DFT results

Calculations on Hg4NiF10 (C2/m) with r2SCAN+U yield a net magnetization of 0.0 Bohr magnetons per atom.
Calculations on FeRh2Se4 (C2/m) with DFT-r2SCAN yield a net magnetization of 0.0 Bohr magnetons per atom.
With r2SCAN+U+rVV10, we obtain for NaMn5Br12 (C2/m) a net magnetization of 0.0 Bohr magnetons per atom.
Calculations on Rb2Np2S5 (No. 64) with r2SCAN+rVV10 yield a net magnetization of 0.7 Bohr magnetons per atom.
Calculations on TiMnSi4 (No. 3) with DFT-r2SCAN yield a net magnetization of 0.0 Bohr magnetons per atom.
With r2SCAN+U+rVV10, we obtain for RbHgFe2Cl8 (No. 12) a net magnetization of 0.8 Bohr magnetons per atom.
With r2SCAN+U, we obtain for Cs2CoNpO6 (No. 139) a net magnetization of 0.0 Bohr magnetons per atom.
Calculations on Y6CoI10 (No. 2) with r2SCAN+rVV10 yield a net magnetization of 0.1 Bohr magnetons per atom.
Calculations on Mn3Fe2RhAs3 (No. 38) with DFT-r2SCAN yield a net magnetization of 1.6 Bohr magnetons per atom.
Calculations on La5Mg2In (No. 139) with DFT-r2SCAN yield a net magnetization of 0.0 Bohr magnetons per atom.
Calculations on Li2CoSi2O6 (Fdd2) with r2SCAN+U yield a net magnetization of 0.0 Bohr magnetons per atom.
Calculations on Y2ScZnC (P4/mmm) with DFT-r2SCAN yield a net magnetization of 0.0 Bohr magnetons per atom.
With DFT-r2SCAN, we obtain for Ca3ThPu2N6 (No. 12) a net magnetization of 0.7 Bohr magnetons per atom.
With r2SCAN+U, we obtain for K2Co3O6 (No. 5) a net magnetization of 0.0 Bohr magnetons per atom.
Calculations on Ni2Cu3 (No. 166) with DFT-r2SCAN yield a net magnetization of 0.1 Bohr magnetons per atom.
Calculations on Rb4YNp3O12 (No. 139) with r2SCAN+U yield a net magnetization of 0.0 Bohr magnetons per atom.
Calculations on YVO3 (No. 74) with r2SCAN+U yield a net magnetization of 0.0 Bohr magnetons per atom.
Calculations on ordered VTe1.5Se0.5 (No. 12) with r2SCAN+rVV10 yield a net magnetization of 0.4 Bohr magnetons per atom.
With DFT-r2SCAN, we obtain for TaNi3Pt4 (I4/mmm) a net magnetization of 0.0 Bohr magnetons per atom.
Calculations on Y3Fe4Ge4 (No. 12) with DFT-r2SCAN yield a net magnetization of 0.0 Bohr magnetons per atom.
With DFT-r2SCAN, we obtain for Ti3V (No. 225) a net magnetization of 0.1 Bohr magnetons per atom.
With r2SCAN+U, we obtain for CsCeZn2Br8 (No. 148) a net magnetization of 0.1 Bohr magnetons per atom.
Calculations on Ca3LaAg2 (No. 26) with DFT-r2SCAN yield a net magnetization of 0.0 Bohr magnetons per atom.
Calculations on FeNi2Pd6 (No. 69) with DFT-r2SCAN yield a net magnetization of 0.8 Bohr magnetons per atom.